formula, space group, theory, result
TiBaSe3, P4mm, r2SCAN, average volume per atom 26.2 Å3/atom
Cd3Zn2SSe4, Imm2, HSE06, calculated band-gap energy 1.87 eV